According to HSE06, a rhodium atom occupying a silicon lattice site in 4H-silicon carbide [P63mc, No. 186] (4H polytype, charge 0, spin 1/2, on the hexagonal site of Si, about Cs symmetry, nucleus: Si with 4 C at 1.86 to 1.88 Å, 3.12 Å from the atom with the most spin) (remark: the isotropic part lacks core polarization) has an isotropic hyperfine constant a(²⁹Si) of -18.3 MHz and an anisotropic part b of the silicon-29 hyperfine interaction (where A∥ = a + 2b) of -1.51 MHz.
At the PBEsol on HSE06 geometries level, a technetium atom occupying a silicon lattice site in β-silicon nitride [P63/m, No. 176] (charge +1, spin 1, about Cs symmetry, nucleus: Si with 4 N at 1.72 to 1.73 Å, 3.0 Å from the atom with the most spin, mean of 2 alike) (remark: the isotropic part lacks core polarization) shows an isotropic hyperfine constant a(²⁹Si) of -9.30 MHz and an anisotropic part b of the silicon-29 hyperfine interaction (where A∥ = a + 2b) of -1.18 MHz.
At the PBEsol on HSE06 geometries level, a complex of an interstitial hydrogen atom and an aluminum atom occupying a silicon lattice site in hafnium silicate (HfSiO4) [I41/amd, No. 141] (charge -1, spin 1/2, about C1 symmetry, nucleus: Si with 4 O at 1.63 to 1.64 Å, 1.95 Å from the atom with the most spin) (remark: this charge is never the stable one; the isotropic part lacks core polarization) shows an isotropic hyperfine constant a(²⁹Si) of 15.4 MHz and an anisotropic part b of the silicon-29 hyperfine interaction (where A∥ = a + 2b) of -2.01 MHz.
According to r²SCAN on HSE06 geometries, a complex of an interstitial fluorine atom and a substitutional sulfur dopant in diamond cubic silicon [Fd-3m, No. 227] (charge 0, spin 1/2, about Cs symmetry, nucleus: Si with 1 S at 2.31 Å and 3 Si at 2.33 to 2.36 Å, 3.96 Å from the atom with the most spin) (remark: probably depends on the cell's size; sensitive to the k-mesh; the isotropic part lacks core polarization) has an isotropic hyperfine constant a(²⁹Si) of -11.9 MHz and an anisotropic part b of the silicon-29 hyperfine interaction (where A∥ = a + 2b) of -5.95 MHz.
According to PBEsol on HSE06 geometries, a complex of a vacancy on the silicon sublattice and a sulfur atom occupying an oxygen lattice site in alpha-quartz silica (charge +1, spin 1/2, about C1 symmetry, nucleus: Si with 4 O at 1.59 to 1.66 Å, 2.91 Å from the atom with the most spin) (remark: this charge is never the stable one; the isotropic part lacks core polarization) has an isotropic hyperfine constant a(²⁹Si) of -11.6 MHz and an anisotropic part b of the silicon-29 hyperfine interaction (where A∥ = a + 2b) of -1.09 MHz.
At the HSE06 level, interstitial Zn in zinc-blende SiGe [F-43m] (an ordered alloy, charge +1, spin 1/2, about Td symmetry, nucleus: Si with 4 Ge at 2.40 Å, 4.63 Å from the atom with the most spin, mean of 12 alike) (remark: the isotropic part lacks core polarization) shows an isotropic hyperfine constant a(²⁹Si) of -4.77 MHz and an anisotropic part b of the silicon-29 hyperfine interaction (where A∥ = a + 2b) of -1.18 MHz.
According to r²SCAN on HSE06 geometries, Si on As's site next to a vacancy of As in zinc-blende GaAs [F-43m] (charge -1, spin 1/2, about C1 symmetry, nucleus: Si with 4 Ga at 2.35 to 2.41 Å, part of the defect, 4.6 Å from the atom with the most spin) (remark: this charge is never the stable one; the isotropic part lacks core polarization) has an isotropic hyperfine constant a(²⁹Si) of -0.09 MHz and an anisotropic part b of the silicon-29 hyperfine interaction (where A∥ = a + 2b) of -0.46 MHz.
According to DD-PBE0 on HSE06 geometries, a complex of an interstitial hydrogen atom and an interstitial hydrogen atom in zirconium silicate (ZrSiO4) [I41/amd, No. 141] (charge +1, spin 1/2, about C1 symmetry, nucleus: Si with 4 O at 1.60 to 1.69 Å, 3.87 Å from the atom with the most spin) (remark: this charge is never the stable one; the isotropic part lacks core polarization) has an isotropic hyperfine constant a(²⁹Si) of -7.55 MHz and an anisotropic part b of the silicon-29 hyperfine interaction (where A∥ = a + 2b) of -0.50 MHz.